Calculated properties

[AM05] cubic Si5Ge3 (space group P-43m, No. 215): theoretical direct gap Eg,dir = 0.436 eV
[LDA (VWN)] trigonal ZrSn4S10 (space group P-3m1, No. 164), (0001) plane strained biaxially by -1.6%: theoretical direct gap Eg,dir = 1.197 eV
[DFT-PBEsol] alpha-germanium(II) telluride (space group R3m, No. 160), +2.4% strain applied along the [0001] axis: theoretical direct gap Eg,dir = 0.617 eV
[PBE+D3(BJ)] ice VIII (H2O) (space group I41/amd), +1.8% shear strain between [110] and [001]: theoretical direct gap Eg,dir = 5.634 eV; vs measured: unstrained H2O (ice, P63/mmc): optical gap = 7.4 eV (ultraviolet absorption edge)
[HSE06@PBE] orthorhombic GaAl4Sb5 (space group Imm2, No. 44), (010) plane strained biaxially by -1.5%: theoretical direct gap Eg,dir = 1.609 eV; vs measured: Al0.8Ga0.2Sb (alloy, F-43m): band gap = 1.49 eV (300 K, cast ingot, p-type 8.6e17 to 2.8e18 cm-3, optical)
[DFT (r2SCAN)] tetragonal In2Ga2Al3As7 (space group I-4m2, No. 119): theoretical direct gap Eg,dir = 1.236 eV
[DFT-PBE] hexagonal LiScO2 (lithium scandium oxide) (space group P63/mmc, No. 194): theoretical direct gap Eg,dir = 3.823 eV
[DFT (r2SCAN)] 3R-moly disulfide (space group R3m, No. 160), +1.2% strain applied along the [11-20] axis: theoretical direct gap Eg,dir = 1.836 eV
[RPBE] orthorhombic PbTiO3 (lead(II) titanate) (space group Amm2, No. 38), fixed BaTiO3 cell: theoretical direct gap Eg,dir = 2.649 eV
[DFT (LDA)] monoclinic Ge9Si7 (space group Pm, No. 6): theoretical direct gap Eg,dir = 0.265 eV
[DFT-PBEsol] rhombohedral Y3ScO6 (space group R3, No. 146): theoretical direct gap Eg,dir = 4.610 eV
[HSE06@PBE] Ba2ZnBi2 (space group Ibam): theoretical direct gap Eg,dir = 0.766 eV